DFT results

- La-Pd-Zn-Sn compound La2Pd2ZnSn [Pc], La_{Zn}× center, 24-atom supercell, referenced to the pure elements: r²SCAN (remark: doubtful: it includes the strain energy of another functional's geometry) formation energy 1.1 eV
- cristobalite-type BPO4 [I-4], Si_{P} center, sublattice concentration 1/5: r²SCAN substitution energy 1.6 eV
- MgTe [P63mc], (10-10) surface, 11.8 Å film: HSE06@PBE ionization potential (IP) 6.2 eV
- magnesium zinc sulfide MgZn2S3 [Cc], (010) surface, slab thickness = 17.2 Å: MACE-MPA-0 (machine-learned potential) γ_surf 0.5 J/m^2
- GeTiO3 [R-3], isolated sheet, number of layers: 1: r²SCAN ionization potential (IP) 6.1 eV
- RuCoNi [P21/m]: GGA-PBEsol E_form 0.1 eV atom⁻¹
- zinc-blende GaAs [F-43m]: PET-OMAD-S (machine-learned potential) polycrystalline P-wave velocity 4.638 km/s, v_t (polycrystal) 2.664 km/s, Debye temperature (elastic) 311.1 K [lab value: longitudinal speed of sound 5150 m/s, transverse speed of sound 3.35 km/s (300 K), Debye temperature 360 K (300 K)]
- barium calcium fluoride BaCaF4 [R-3m], (11-20) surface, slab thickness = 4.1 Å: optB88-vdW calculated min. direct gap 5.863 eV